DFT results

An ordered monolayer of the phosphonic acid C18H39O3P (R-PO(OH)2 → RPO3H* + ½ H2, R = octadecyl) on unmodified aluminum (111) (3.63 molecules per nm², 1 per cell) was studied in optB88-vdW on rev-vdW-DF2 geometries (remark: this kind of calculation missed its lab check; such changes were mostly too negative; noisy by about 0.05 eV; a thicker slab binds a little more weakly), where its coating-induced work function change equals -1.65 eV.